Computed values

orthorhombic AgPSe(100) surface (Pnma) (t_film = 18.4 Å) was studied in LDA (remark: doubtful: it includes the strain energy of another functional's geometry), where its surface energy σ equals 0.33 J m⁻².
monoclinic Y₈RuCu₂(100) surface (C2/m) (t_film = 8.1 Å) was studied in r2SCAN, where its E_vac − E_F equals 3.03 eV.
The Re_Mn defect in orthorhombic Cs₂LiMnO₄ (Cmc2₁) (on 1 of 4 sublattice sites) was studied in r2SCAN, where its calculated largest spacing between adjacent energy levels near the Fermi level equals 1.257 eV and its calculated gap between the highest occupied and lowest unoccupied levels equals 1.257 eV.
The V_La× defect (14-fold site) in tetragonal La₅Ag₂In (I4/mcm) (32-atom simulation cell) was studied in HSE06, where its mean density of states in a window of roughly ±0.4 eV centred on E_F equals 0.995 states/eV per atom.
Nb3CrC4 (Pm-3m) was studied in MACE-MPA-0 (machine-learned potential), where its atomic volume equals 10.9 Å³/atom.
perovskite LaTiO₃ (Pnma) was studied in HSE06, where its mean density of states in a window of roughly ±0.4 eV centred on E_F equals 0.305 states/eV per atom.
Within PBEsol, tetragonal ordered GaP₀.₈Sb₀.₂(100) surface (I4̄) (t_film = 13.2 Å) is found to have a valence band maximum below the vacuum level of 4.74 eV.
Ag substituting for Mg in MgZr3Ti2 (P4/mmm) (1 in 4) was studied in r2SCAN, where its mean density of states in a window of roughly ±0.4 eV centred on E_F equals 1.086 states/eV per atom.